V_O + H near the Al2O3/GaN(0001) interface (interface 2, GaN (000-1) (N face)/amorphous Al2O3, d = 1.1 Å into the Al2O3) was studied in hybrid DFT (HSE06) (remark: one site in one model; the defect moves or rebonds away from this site; a lower structure may be missing; the passivant doesn't stay bonded at the defect; its depth differs with its charge; includes a wider rearrangement of the stack; not checked against measurements), where its E_bind(H) referenced to H interstitial 5.1 Å deep in a-Al2O3, EF = EV of GaN, positive for binding equals -1.88 eV and its Eb,H (positive if bound) w.r.t. interstitial H 5.1 Å into amorphous Al2O3 at EF = GaN mid-gap equals -1.88 eV.